Formula & Space group & Case & Functional & Result \\
\hline
Ag2HgSiSeS3 & Cm & As on S's site & the study of a defect (r2SCAN, against HSE06's band edges) & ΔHf of the defect at EF = E_VBM + Eg/2 in its most favorable growth limit 0.93 eV; E_form (lowest-energy defect site, midgap EF, growth conditions favouring the defect) 0.93 eV \\
M'-YTaO4 & P2/c & Ga on Ta's site & the study of a defect (r2SCAN, against HSE06's band edges, with one trapped carrier's self-interaction removed) & ΔHf of the defect at EF = E_VBM + Eg/2 in its most favorable growth limit 0.71 eV \\